DFT results

Calculations on the gas-phase reaction Hf(MeCp)2(CH3)2 + SiH3OH → Hf(OSiH3)(MeCp)2(CH3) + CH4 (second reactant: a molecular model of a lone silanol, in its smallest model; surface modeled: silica) with PBE0-D3(BJ)//ωB97X-D3(BJ) (remark: not checked against measurements) yield a singlet TS enthalpy relative to isolated reactants (T = 298 K) of 6.3 kJ/mol.

Calculations on the gas-phase reaction Hf(CH3O)3Cp + SiH3OH → Hf(OSiH3)(CH3O)3 + CpH (second reactant: a molecular model of a lone silanol, in its smallest model; surface modeled: silica) with PW6B95-D3(BJ)//ωB97X-D3(BJ) (remark: not checked against measurements) yield a singlet TS enthalpy relative to isolated reactants (T = 298 K) of 48.5 kJ/mol.

With r2SCAN-D4//PBE0-D3(BJ), we obtain for the gas-phase reaction SeH(tBu) → SeH2 + Me2C=CH2 (remark: not checked against measurements; the program warned about an electronic state) a ΔH‡_298K for a single step of 188.0 kJ/mol.

Calculations on the gas-phase reaction Ta(iBu)Cl4 → TaHCl4 + Me2C=CH2 with PBE0-D3(BJ) (remark: not checked against measurements; the saddle lies below the separated products) yield a ΔH‡_298K for a single step of 84.6 kJ/mol and an activation entropy ΔS‡ at T = 298 K and p = 1 bar for a single step of -18 J/(mol K).

Calculations on the gas-phase oxidative addition RhCp + CH3CH2I → Rh(C2H5)CpI with r2SCAN-D4//ωB97X-D3(BJ) (remark: the same calculation in ωB97M-V missed its lab check on activation energies; backside and radical paths weren't searched) yield a ΔH‡(298 K) relative to separated reactants on the triplet surface of -90.9 kJ/mol.

With PBE0-D3(BJ), we obtain for the gas-phase reaction cyclo[C(CH2CH3)CH2CH2CH2CH] → cyclo[C(CH2CH3)CHCH2CHCH] + H2 (remark: the same calculation in ωB97M-V missed its lab check on main-group barriers) an activation enthalpy ΔH‡ at 298 K, one step of 234.6 kJ/mol and a one-step entropy of activation (298 K, 1 bar) of -6 J/(mol K).

With ωB97M-V//PBE0-D3(BJ), we obtain for the gas-phase reaction SiCl3N(C(CH3)(NCH(CH3)2))(CH(CH3)2) → CH3CH(CH3)NC(CH3)NC(CH3)CH3 + SiHCl3 (remark: this method missed its lab check on main-group barriers) an activation enthalpy ΔH‡ at 298 K, one step of 224.3 kJ/mol.

With PBE0-D3(BJ), we obtain for the gas-phase reaction SbH2Br → SbH + HBr (remark: not checked against measurements; the products need a change of spin) a ΔH‡_298K for a single step of 196.3 kJ/mol and an activation entropy ΔS‡ at T = 298 K and p = 1 bar for a single step of 10 J/(mol K).

Calculations on the gas-phase reaction Hf(CH3)2Cp2 + SiH(OSiH3)3 → Hf(Si(OSiH3)3)(CH3)2Cp + CpH (second reactant: a molecular model of a hydride; surface modeled: silica) with PBE0-D3(BJ)//ωB97X-D3(BJ) (remark: not checked against measurements) yield a singlet TS enthalpy relative to isolated reactants (T = 298 K) of 209.7 kJ/mol.

With CCSD(T)//ωB97X-D3(BJ), we obtain for gas-phase ligand exchange between CuI and SiH2Cl2 to form CuCl and SiH2ClI (remark: not checked against measurements; the saddle lies below the separated products; its basis overbinds saddles with such heavy atoms, so the barrier is probably too low) a singlet TS enthalpy relative to isolated reactants (T = 298 K) of 1.8 kJ/mol.

With ωB97M-V//PBE0-D3(BJ), we obtain for the gas-phase reaction PH2(OSiMe3) → PH + SiMe3(OH) (remark: not checked against measurements; the products need a change of spin) a ΔH‡_298K for a single step of 270.3 kJ/mol, a single-step barrier height in Gibbs free energy at 298 K and 1 bar of 270 kJ/mol, a single-step barrier height in Gibbs free energy at 500 K and 1 bar of 269 kJ/mol and a single-step barrier height in Gibbs free energy at 700 K and 1 bar of 268 kJ/mol.

With PW6B95-D3(BJ)//ωB97X-D3(BJ), we obtain for the gas-phase reaction MoOCl4 + cyclo[OSiH2OSiH2OSiH2] → MoO(OSiH2OSiH2OSiH2Cl)Cl3 (second reactant: a molecular model of a siloxane ring of three Si; surface modeled: silica) (remark: not checked against measurements) a singlet TS enthalpy relative to isolated reactants (T = 298 K) of 57.7 kJ/mol.

Calculations on the gas-phase silylation reaction GeCl4 + SiH2Cl2 → GeCl3SiHCl2 + HCl with PBE0-D3(BJ)//ωB97X-D3(BJ) (remark: not checked against measurements) yield a singlet TS enthalpy relative to isolated reactants (T = 298 K) of 225.6 kJ/mol.

Calculations on gas-phase ligand exchange between RhCl3 and Si2H6 to form RhHCl2 and SiH3SiH2Cl with r2SCAN-D4//ωB97X-D3(BJ) (remark: not checked against measurements; a ground state's spin is unsure) yield a ΔH‡(298 K) relative to separated reactants on the triplet surface of -78.8 kJ/mol.

With PW6B95-D3(BJ)//ωB97X-D3(BJ), we obtain for the gas-phase ligand-exchange reaction TaCl5 + SiH3N(CH3)2 → Ta(N(CH3)2)Cl4 + SiH3Cl (remark: not checked against measurements) a singlet TS enthalpy relative to isolated reactants (T = 298 K) of 3.8 kJ/mol.

With CCSD(T)//PBE0-D3(BJ), we obtain for the gas-phase reaction GaCl2(OMe) → GaHCl2 + HCHO (remark: not checked against measurements) a ΔH‡_298K for a single step of 163.5 kJ/mol.

Calculations on the gas-phase reaction SeH(NCO) → Se + HNCO with ωB97M(2)//PBE0-D3(BJ) (remark: not checked against measurements; the products need a change of spin) yield a ΔH‡_298K for a single step of 177.9 kJ/mol.

With r2SCAN-D4//ωB97X-D3(BJ), we obtain for the gas-phase oxidative addition Ru(C2H5)Cp(CO) + CH3CH2I → Ru(C2H5)2CpI(CO) (remark: the same calculation in ωB97M-V missed its lab check on activation energies; backside and radical paths weren't searched) a singlet TS enthalpy relative to isolated reactants (T = 298 K) of 80.2 kJ/mol.

With r2SCAN+rVV10//PBE0-D3(BJ), we obtain for the gas-phase reaction Si(CH3)3(N(C(CH3)(NCH(CH3)2))(CH(CH3)2)) → Si(CH3)3(N(C(CH3)(NH))(CH(CH3)2)) + CH3CHCH2 (remark: the same calculation in ωB97M-V missed its lab check on main-group barriers) an activation enthalpy ΔH‡ at 298 K, one step of 250.1 kJ/mol.

With ωB97M(2)//PBE0-D3(BJ), we obtain for the gas-phase reaction SnH3(nPr) → SnH2 + C3H8 (remark: not checked against measurements) a ΔH‡_298K for a single step of 230.7 kJ/mol.

Calculations on the gas-phase reaction SiCl4 + H2O → SiCl3OH + HCl with PW6B95-D3(BJ)//ωB97X-D3(BJ) (remark: the same calculation in ωB97M-V missed its lab check on activation energies) yield a singlet TS enthalpy relative to isolated reactants (T = 298 K) of 86.3 kJ/mol.

With PBE0-D3(BJ)//ωB97X-D3(BJ), we obtain for the gas-phase silylation Ru(Me-amd)2(CO)2 + SiH4 → Ru(Me-amd)(SiH3)(CO)2 + HMe-amd (HMe-amd: N,N'-dimethylacetamidine, Me-amd: N,N'-dimethylacetamidinate) (remark: not checked against measurements) a singlet TS enthalpy relative to isolated reactants (T = 298 K) of 44.2 kJ/mol.

Calculations on the gas-phase reaction HfCp2Cl2 + H2O → HfCp2Cl(OH) + HCl with ωB97M-V//PBE0-D3(BJ) (remark: not checked against measurements; the saddle lies below the separated products; the barrier from the reactants' complex may be much higher) yield a H_TS − ΣH(separated reactants) at 298 K, one step of 24.0 kJ/mol, a G_TS − ΣG(separated reactants) at 298 K and 1 bar, one step of 71 kJ/mol, a G_TS − ΣG(separated reactants) at 500 K and 1 bar, one step of 104 kJ/mol and a G_TS − ΣG(separated reactants) at 700 K and 1 bar, one step of 136 kJ/mol.

Calculations on the gas-phase reaction Te(NMe2)2 + NH3 → Te(NH2)(NMe2) + HNMe2 with ωB97M(2)//PBE0-D3(BJ) (remark: not checked against measurements; the barrier from the reactants' complex may be much higher) yield a H_TS − ΣH(separated reactants) at 298 K, one step of 79.6 kJ/mol.

Calculations on the gas-phase silylation reaction Ta(CH3)3Cl2 + Si2H6 → Ta(SiH3)(CH3)3Cl + SiH3Cl with r2SCAN-D4//ωB97X-D3(BJ) (remark: not checked against measurements) yield a singlet TS enthalpy relative to isolated reactants (T = 298 K) of 177.1 kJ/mol.

Calculations on the gas-phase reaction SiH3(NsBu2) + NH3 → SiH3(NH2) + HNsBu2 with PBE0-D3(BJ) (remark: not checked against measurements; the barrier from the reactants' complex may be much higher) yield a H_TS − ΣH(separated reactants) at 298 K, one step of 103.8 kJ/mol and a ΔS‡ (298 K, 1 bar), one step, relative to separated reactants of -176 J/(mol K).

With PW6B95-D3(BJ)//ωB97X-D3(BJ), we obtain for the gas-phase oxidative addition RhCl(CO)2 + HI → RhHClI(CO)2 (remark: the same calculation in ωB97M-V missed its lab check on activation energies) a singlet TS enthalpy relative to isolated reactants (T = 298 K) of -53.7 kJ/mol.

With PW6B95-D3(BJ)//ωB97X-D3(BJ), we obtain for the gas-phase reaction NbI5 + HCl → NbClI4 + HI (remark: the same calculation in ωB97M-V missed its lab check on activation energies) a singlet TS enthalpy relative to isolated reactants (T = 298 K) of 13.3 kJ/mol.

With PBE0-D3(BJ), we obtain for the gas-phase reaction BCl3 + H2O → BCl2(OH) + HCl (remark: not checked against measurements; the barrier from the reactants' complex may be much higher) a H_TS − ΣH(separated reactants) at 298 K, one step of 29.7 kJ/mol and a ΔS‡ (298 K, 1 bar), one step, relative to separated reactants of -138 J/(mol K).

Calculations on the gas-phase protolysis NbCl5 + HI → NbCl4I + HCl with ωB97M-V//ωB97X-D3(BJ) (remark: this method missed its lab check on activation energies) yield a singlet TS enthalpy relative to isolated reactants (T = 298 K) of 31.5 kJ/mol.

With PBE0-D3(BJ)//ωB97X-D3(BJ), we obtain for the gas-phase addition WOCl4 + SiH4 → WH(SiH3O)Cl4 (remark: not checked against measurements) a singlet TS enthalpy relative to isolated reactants (T = 298 K) of 91.2 kJ/mol.

With ωB97M-V//ωB97X-D3(BJ), we obtain for the gas-phase protolysis WOCl4 + (CH3)2NNH2 → WO(CH3N(CH3)NH)Cl3 + HCl (remark: this method missed its lab check on activation energies) a singlet TS enthalpy relative to isolated reactants (T = 298 K) of -35.8 kJ/mol.